DFT results

Formula, Symmetry, System, Method, Remark, Result
AlN, -, "pair made of a C-for-N substitution and a Sc-for-Al substitution, charge 0, spin 1/2, about C3v symmetry, nucleus: Al with 4 N at 1.90 to 1.91 Å, 2.84 Å from the atom with the most spin", DD-PBE0 on HSE06 geometries, the isotropic part lacks core polarization, a_iso(²⁷Al) 1.21 MHz; b(²⁷Al) = (A∥ − A_iso)/2 0.37 MHz
α-quartz SiO2, "P3221, no. 154", "pair made of a Mg-for-Si substitution and a Mg-for-Si substitution, in its lowest form at each charge", DD-r2SCAN, depends on the cell's size; not checked against measurements, "relaxation volume of the defect with charge 0 21.3 Å3; rate of change of formation energy with (001) in-plane biaxial tensile strain at charge 0 -79 meV/%; dE_f/dε for uniaxial stress ∥ [100] (ε > 0 in tension, q = 0, min. over orientations) -85 meV/%; strain sensitivity of the defect formation energy under [100] uniaxial tensile stress, signed maximum over orientations (q = 0) 46 meV/%"
zircon-type HfSiO4, -, "Ni-for-Hf substitution, charge -2, spin 1, about C2v symmetry, nucleus: Si with 4 O at 1.61 to 1.63 Å, 2.71 Å from the atom with the most spin", hybrid DFT (HSE06), the isotropic part lacks core polarization, ²⁹Si principal hyperfine coupling constant (smallest in magnitude) 0.45 MHz; ²⁹Si A-tensor principal component of second-largest magnitude 2.13 MHz; ²⁹Si HF tensor principal value Aii (largest in magnitude) 2.78 MHz
a-InGaZnO4 terminated by OH at an areal density of 6.9 nm⁻², -, "band of the bend of OH bonded to Ga and In (the higher in wavenumber of 2 such; one mode per cell) at the reacting site before the step O-H* + Si2Cl6 → O-Si(SiCl3)Cl2* + HCl (SiCl3 = trichlorosilyl), 1.2 nm² cell", rev-vdW-DF2, "not checked against measurements; one small patch, and a learned potential made the glass", out-of-plane IR intensity per cell 5.7 km/mol
wurtzite GaN, P63mc, "Be on Ga's site next to Zn on Ga's site, charge -1, spin 1/2, about C1 symmetry, nucleus: N with 1 Be at 1.81 Å, 2 Ga at 1.95 to 1.96 Å and 1 Zn at 2.30 Å, with the most spin", PBEsol on HSE06 geometries, -, a_iso(¹⁴N) 12.4 MHz; axial part b of the ¹⁴N hyperfine interaction (A∥ = a_iso + 2b) 20.2 MHz; CQ(¹⁴N) 2.76 MHz; ∫(ρ↑ − ρ↓) dV over the atom's Voronoi cell 0.436 electrons
ZrHfO4, "Pc, no. 7", "Au-for-Hf substitution, net spin 1 μB at charge -4 and 0 μB at charge -5, in a metastable form at charge -4", DFT (r2SCAN), "one charge is never the lowest (negative U); it has rearranged away from the named sites; an unsure charge correction; such barriers missed their lab check, and real ones can be far lower", "classical activation energy for electron capture at charge -4, from the CC diagram 0.08 eV; Marcus barrier for conduction-band electron capture by the -4 charge state 0.10 eV"
AlTiN2, "I41/amd, no. 141", "Cl in an interstitial position, most stable site, Cl takes a site of N and pushes that atom out, Cl next to 3 Al and 3 Ti and 5 N, host N displaced off the lattice sites", DFT (r2SCAN), -, q_Bader(Cl) -1.04 e; Bader atomic volume of chlorine 15.7 Å3
GaP, -, "pair made of a Cd-for-Ga substitution and a Zn-for-Ga substitution, charge -1, spin 1/2, about Cs symmetry, nucleus: P with 4 Ga at 2.35 to 2.37 Å, 3.73 Å from the atom with the most spin, mean of 2 alike", hybrid DFT (HSE06), the isotropic part lacks core polarization, isotropic hfcc a(³¹P) 12.6 MHz; ³¹P anisotropic hyperfine coupling constant b (A∥ = a + 2b) 11.8 MHz
tetragonal rutile SnO2, -, "Cr-for-Sn substitution, charge -1, spin 3/2, about D2h symmetry, nucleus: O with 3 Sn at 2.06 to 2.07 Å, 4.27 Å from the atom with the most spin, mean of 8 alike", hybrid DFT (HSE06), -, isotropic ¹⁷O hyperfine constant A_iso -0.28 MHz; A_dip(¹⁷O) (A∥ = A_iso + 2A_dip) -0.16 MHz; nuclear quadrupole coupling constant of ¹⁷O 6.61 MHz; quadrupole asymmetry parameter 0.08; ∫(ρ↑ − ρ↓) dV over the atom's Voronoi cell 0.001 electrons
NH2/NH-terminated β-Si3N4(0001) with 6.0 NH2 nm⁻² and 6.0 NH nm⁻², -, "C atom (in C6H14O3V; bonded to H, O and 2 C; one of 2 alike) of the adsorbed product of the step N-H* + VO(OiPr)3 → N-VO(OiPr)2* + iPrOH, coverage 0.67 per nm²", r2SCAN+rVV10, the product may have lower forms, C–H bond length 1.10 Å; C–O bond length 1.43 Å; d_C-C 1.52 Å; height h above the top non-H atom of the adsorbate-free slab 2.6 Å
"SnCl4 + GeH3 → SnCl3 + GeH3Cl TS (abstraction, gas phase)", -, doublet path, ωB97X-D3(BJ), -, imaginary-mode wavenumber (magnitude) 284 cm-1; Sn–Ge distance for the extra bond between the two reactants 5.08 Å; Mayer bond order of the additional Sn–Ge bond between the two reactants 0.12; sum of Hirshfeld charges on the atoms of the first reactant -0.10 e; integrated spin density on the atoms of reactant 1 0.38
"diamond(001)-2×1, clean", -, "neutral Al atom on C's site, 1.01 nm² cell", r2SCAN+rVV10, includes a rearrangement of the surface, Bader charge of the Al atom (in the fourth atomic layer (under a dimer row)) 2.46 e
TiN(001)/m-HfO2(010)/TiN(001) stack, -, added O atom (bonded to 5 Ti at 2.09 to 2.22 Å; 2.3 Å into the electrode from the electrode's outer plane) at interstitial O (2.3 Å into the electrode from the electrode's outer plane) in a stack, DFT (r2SCAN), "one small model of the interface; the stack has a lower, rebuilt form; includes a wider rearrangement of the stack; atoms move off their sites", topological (Bader) charge of O in the ground state -1.40 e
bare Au(111), -, "ordered monolayer of the sulfonic acid C6H6O3S (R-SO3H → RSO3* + ½ H2, R = phenyl), 3.43 molecules per nm², 1 per cell", r2SCAN+rVV10 on rev-vdW-DF2 geometries, this kind of calculation missed its lab check; such changes were mostly too negative; without the herringbone reconstruction, change in work function after coating (Δφ) -1.35 eV
amorphous oxide of In and Zn in the atomic ratio 2:1, -, "O atom (bonded to 3 In and 1 Zn; 3.97 Å from the defect) at an O vacancy holding one H (charge -1; as H on metal; the missing O was bonded to 3 In; nearest metals In at 1.8 Å, In at 2.1 Å, In at 2.7 Å, In at 3.5 Å and In at 3.6 Å)", DFT (r2SCAN), "not checked against measurements; a learned potential made the glass; it may ionize in a larger cell; metals trap two of the electrons, and in HSE06 such forms are almost never as stable as charge +1; without the cell's charged background, about 0.2 eV higher per unit of positive charge; with the core hole its sign may differ", initial-state O 1s binding energy relative to the average for oxygen in the defect-free film 0.03 eV; initial-state O 1s core-level binding energy shift relative to the same atom in the defect-free structure -0.02 eV
Ni2Si, "Pnma, no. 62", "Sb impurity, rich limits set by the pure elements or spontaneous vacancies, ignoring other compounds", PBEsol on r2SCAN geometries, the same calculation in r2SCAN missed its lab check; this route is in doubt, "equilibrium activation energy Q for diffusion via Ni vacancies in the Ni-rich limit, measured from its lowest-energy site 6.01 eV; equilibrium Ea for Ni-vacancy-assisted diffusion from the ground-state site, Si-rich 2.27 eV"